Simulation summary

LDA predicts that Cd2Sn3O8 in C2/m (remark: doubtful) has a hole effective mass (harmonic mean over directions) of 1.805 m₀.

r²SCAN predicts that Al<sub>4</sub>As<sub>5</sub>Ga<sub>4</sub>P<sub>3</sub> in No. 6 (+1.6% uniaxial strain parallel to [010]) has a hole effective mass (harmonic mean over directions) of 0.276 m₀.

PBEsol gives AlGaO<sub>3</sub> in No. 8 (+3% uniaxial strain parallel to [001]) a hole effective mass (harmonic mean over directions) of 3.193 m₀, an energy difference ΔE with respect to the unstrained lattice of 6.347 meV atom⁻¹ and a uniaxial tensile stress (negative in compression) of 6.856 GPa.

PBE predicts that B<sub>3</sub>Ga<sub>2</sub>N<sub>3</sub>P<sub>2</sub> in No. 8 (at p = 5 GPa) has a hole effective mass (harmonic mean over directions) of 0.372 m₀.

PBE gives Cd<sub>2</sub>SSe in No. 156 a hole effective mass (harmonic mean over directions) of 0.279 m₀.

PBE predicts that MgO<sub>6</sub>Sn<sub>2</sub>Zn in No. 146 (ε<sub>biax</sub> = +1% in the (11-20) plane) (remark: doubtful) has a hole effective mass (harmonic mean over directions) of 2.217 m₀.

PBEsol gives GeO<sub>4</sub>Si in No. 5 (in the SnSiO<sub>4</sub> lattice) a hole effective mass (harmonic mean over directions) of 1.495 m₀.

r²SCAN predicts that alpha-silver orthovanadate (ε<sub>biax</sub> = +1.5% in the (001) plane) has a hole effective mass (harmonic mean over directions) of 1.250 m₀, an energy difference ΔE with respect to the unstrained lattice of 0.930 meV atom⁻¹ and a half-trace of the in-plane stress tensor (compression negative) of 0.837 GPa.

PBE gives HfMgO<sub>7</sub>Si<sub>2</sub> in No. 5 (-3% uniaxial strain parallel to [010]) (remark: doubtful) a hole effective mass (harmonic mean over directions) of 2.409 m₀.

LDA gives anatase hafnium oxide (remark: doubtful) a hole effective mass (harmonic mean over directions) of 1.066 m₀.

PBEsol predicts that Au<sub>4</sub>LaO<sub>8</sub>Rb in No. 82 (ε<sub>biax</sub> = -3.6% in the (001) plane, all other strains zero) (remark: doubtful) has a hole effective mass (harmonic mean over directions) of 3.067 m₀.

LDA predicts that BeCd<sub>4</sub>Te<sub>8</sub>Zn<sub>3</sub> in No. 6 (ε<sub>biax</sub> = -2% in the (100) plane) has a hole effective mass (harmonic mean over directions) of 0.230 m₀, an energy difference ΔE with respect to the unstrained lattice of 6.207 meV atom⁻¹ and a half-trace of the in-plane stress tensor (compression negative) of -1.733 GPa.

PBEsol predicts that MgO<sub>4</sub>Zn<sub>3</sub> in No. 6 (ε<sub>biax</sub> = +0.75% in the (010) plane) has a hole effective mass (harmonic mean over directions) of 0.618 m₀, an energy difference ΔE with respect to the unstrained lattice of 0.795 meV atom⁻¹ and a half-trace of the in-plane stress tensor (compression negative) of 1.623 GPa.

SCAN predicts that CsCuCl<sub>3</sub> (cesium copper trichloride) in No. 20 has a hole effective mass (harmonic mean over directions) of 1.687 m₀.

PBE predicts that InCu7O4 in C2/m (+1% uniaxial strain along [001], other dimensions held) has a hole effective mass (harmonic mean over directions) of 1.525 m₀, an energy difference ΔE with respect to the unstrained lattice of 0.414 meV atom⁻¹ and a uniaxial tensile stress (negative in compression) of 0.909 GPa.

PBE predicts that delafossite AgAlO2 in R-3m (remark: doubtful) has a hole effective mass (harmonic mean over directions) of 1.307 m₀.